Simulation summary

formula, symmetry, system, theory, remark, result
monoclinic HfO2, P21/c, "substitutional Au on the Hf site (AuHf), total magnetic moment 1 μB for q = +2 and 0 μB for q = +1", HSE, "the host also self-traps holes; such barriers missed their lab check, and real ones can be far lower", "hole capture barrier Eb (classical, CCD, initial charge state q = +1) 0.15 eV"
diamond cubic Si, -, "H–Zn defect pair (H_i–Zn_Si), total magnetic moment 1 μB for q = 0 and 0 μB for q = -1", DD-r2SCAN, "the carrier changes its orbital on the way; from an extrapolated curve; such barriers missed their lab check, and real ones can be far lower", "classical e⁻ capture barrier (CCD curve crossing, q_initial = 0) 0.86 eV; activation barrier for capture of an electron at charge 0, Marcus model 1.27 eV; Marcus barrier for valence-band hole capture by the -1 charge state 0.04 eV"